{"compound": "unsupported 3-cation-layer (111) slab cleaved from ferroelectric o-HfO2 (Pca21)", "system": "c as polar axis, positive polar surface functionalized with OH⁻ and negative one with H⁺, areal density 1 per 45 Å² each", "method": "PBEsol on r²SCAN+rVV10 geometries", "remark": "not checked against measurements; sensitive to the arrangement of H", "ΔE_vac (P+ surface minus P− surface) [eV]": 0.37}
{"compound": "unsupported 8-cation-layer (011) slab cleaved from ferroelectric o-ZrO2 (Pca21)", "system": "polar axis: c, adsorbed NH3: 1 per face, cell area: 38 Å²", "method": "LDA on r²SCAN+rVV10 geometries", "remark": "not checked against measurements; it may have no barrier to the lower form; sensitive to the arrangement of H; only metastable", "ΔE_vac (P+ surface minus P− surface) [eV]": -1.81}
{"compound": "a free-standing (001) film of 4 cation layers cut from polar orthorhombic (Pca21) Hf0.5Zr0.5O2", "system": "polar axis c, Hf and Zr in alternate planes, with 2 H2O taken up on each face per 26 Å² cell, faces named by its polarization as cut", "method": "HSE06 on r²SCAN+rVV10 geometries", "remark": "not checked against measurements; the film left that phase as it relaxed, and what it became depends on the search; sensitive to the arrangement of H", "ΔE_vac (P+ surface minus P− surface) [eV]": 0.01}